Simulation summary

amorphous InGaZnO4 of low density (5.53 g/cm³), Zn atom (bonded to 4 O; 3.42 Å from the defect) at an O vacancy holding one H (charge +1; as H on metal; the missing O was bonded to 3 Ga and 1 Zn; nearest metals Ga at 2.1 Å, Zn at 2.2 Å, Ga at 2.4 Å, Ga at 2.5 Å and Ga at 3.1 Å)
functional: HSE06 on r²SCAN geometries
remark: such values missed their lab check; a learned potential made the glass; the structure isn't a minimum in HSE06
quadrupole coupling C_Q of ⁶⁷Zn: -27.7 MHz